Simulation summary

Task: estimate the r²SCAN+D3(BJ) result for C2N2 in Pbca.
Answer: softest optical mode frequency at q = 0 (negative if unstable) 47.78 cm⁻¹